{"formula": "Pb2Cd2K3Rb", "sg": "Pm", "xc": "DFT-HSE06", "computed band gap Eg [eV]": 0.26}
{"formula": "ReCs2OCl5", "sg": "I4mm", "xc": "DFT-HSE06", "computed band gap Eg [eV]": 2.15}
{"formula": "VFr2Cl6", "sg": "I4/mmm", "xc": "DFT-HSE06", "computed band gap Eg [eV]": 2.42}
{"formula": "Sn2PtSrSi", "sg": "I4mm", "xc": "DFT-r2SCAN", "computed band gap Eg [eV]": 0.00}
{"formula": "SnCsBr3", "sg": "P4/mbm", "xc": "DFT-HSE06", "computed band gap Eg [eV]": 0.92}
{"formula": "NiPt2Ge", "sg": "P4/mmm", "xc": "DFT-HSE06", "computed band gap Eg [eV]": 0.00}
{"formula": "NiBa2Ge", "sg": "R3m", "xc": "DFT-HSE06", "computed band gap Eg [eV]": 0.00}
{"formula": "Ni2Sc5Y2", "sg": "Cmce", "xc": "DFT-r2SCAN", "computed band gap Eg [eV]": 0.00}